Simulation summary

At the r2SCAN with HSE06 band edges level, a native Ti interstitial in O4SnTi (No. 8) (in the growth that favours it most) (remark: further charges may be stable) shows a formation energy at the VBM for charge state +2 of -2.67 eV.
At the r2SCAN with spin–orbit coupling level, Ag6O8SeSi (No. 141) (remark: The undoped crystal's own electrons and holes change the coefficient by 10 μV/K or more up to 10²⁰ per cm³ at 300 K, up to 10²⁰ at 600 K and up to 10²¹ at 900 K, and the second set's often at heavier doping and lower temperature too. Those values, of which some even have their sign reversed, hang on the gap, and on giving electrons and holes the same relaxation time. r2SCAN can close a real gap. HSE06 gives these bands a gap of 0.81 eV) shows an intrinsic c-axis conductivity normalised by the relaxation time τ at 300 K of 1.0 ×10¹⁸ per Ω m s.
According to r²SCAN, AuGa2Y (No. 63) has an electric field gradient (EFG) Vzz at gold nuclei of -5.66 ×10²¹ V/m², an EFG asymmetry (Au) of 0.90, a modulus of the gold nuclear quadrupole coupling e²Qq/h of 74.8 MHz and a maximum gold nuclear quadrupole resonance (NQR) frequency of 42.1 MHz.
According to r2SCAN+rVV10, Ba4PRh (No. 12) has a magnetic moment per atom of 0.00 μB/atom.